Calculated properties

Compound & Symmetry & Case & Functional & Remark & net magnetization [μB/atom] & observed \\
\hline
Zn5Mn2(100) surface & C2/c & 11.7 Å slab & HSE06 hybrid DFT & not the ground state & 1.14 & - \\
CrTiLiKSe4 & P2/m & - & HSE06 hybrid DFT & - & 0.50 & - \\
Sr3MnN3 & P63/m & - & HSE06 hybrid DFT & - & 0.29 & - \\
Ti2Ag3 & P4/nmm & (100) surface, 5.0 Å film & DFT (PBEsol) & - & 0.33 & - \\
MnLaSi & P4/nmm & - & rev-vdW-DF2 & - & 0.60 & saturation moment per atom = 0.08 μB (PbFCl type) \\
TiFe2Rh & - & (110) film, about 8 Å thick & DFT (PBEsol) & doubtful & 1.10 & - \\
FeYGe(100) surface & I4/mmm & 4.0 Å slab & DFT (PBEsol) & - & 0.57 & - \\
Co5Ti(100) surface & Cmmm & 3.5 Å slab & optB88-vdW & doubtful & 1.07 & - \\